Calculations on ordered In0.5Ga0.5Se [P3m1, no. 156] (shear strain of +4.5% between the [11-20] and [0001] directions) with PET-OMat-S+D3(BJ) (machine-learned potential) (remark: without LO-TO splitting) yield a highest optical phonon frequency at Γ of 261 cm⁻¹.

Calculations on Rb2K2Na4SeS3 [I4mm] with r2SCAN+D4 (remark: doubtful: it includes the strain energy of another functional's geometry) yield an enthalpy of formation of -1.30 eV atom⁻¹.